Calculated properties

Compound  Space group  System  Method  net spin within the atom's Voronoi cell [electrons]
diamond cubic Si  Fd-3m  As on Si's site next to a vacancy of Si, charge 0, spin 1/2, about Cs symmetry, nucleus: Si with 4 Si at 2.34 to 2.38 Å, 5.91 Å from the atom with the most spin, mean of 2 alike  DD-PBE0 on HSE06 geometries  0.023